{"formula": "CuCd2InS4", "sg": "I-42m, No. 121", "xc": "HISS", "elastic modulus C13 [GPa]": 58.37, "elastic modulus C33 [GPa]": 88.69, "elastic modulus C44 [GPa]": 34.21, "VRH Poisson's ratio": 0.342, "longitudinal wave velocity of the polycrystalline aggregate [km/s]": 4.535, "polycrystalline transverse sound velocity [km/s]": 2.222}
{"formula": "ordered Mg0.4Hg0.2Zn0.4Te", "sg": "R3m, No. 160", "xc": "PBEsol", "elastic modulus C13 [GPa]": 27.53, "elastic modulus C33 [GPa]": 74.59, "elastic modulus C44 [GPa]": 11.93, "VRH Poisson's ratio": 0.339, "longitudinal wave velocity of the polycrystalline aggregate [km/s]": 3.380, "polycrystalline transverse sound velocity [km/s]": 1.667}
{"formula": "LuRhH6", "sg": "R-3m", "xc": "r²SCAN", "elastic modulus C13 [GPa]": 48.24, "elastic modulus C33 [GPa]": 153.3, "elastic modulus C44 [GPa]": 33.07, "VRH Poisson's ratio": 0.269, "longitudinal wave velocity of the polycrystalline aggregate [km/s]": 4.457, "polycrystalline transverse sound velocity [km/s]": 2.506}
{"formula": "ordered ZrS1.5Se0.5", "sg": "P-3m1, No. 164", "xc": "rVV10", "elastic modulus C13 [GPa]": 10.98, "elastic modulus C33 [GPa]": 42.41, "elastic modulus C44 [GPa]": 9.89, "VRH Poisson's ratio": 0.240}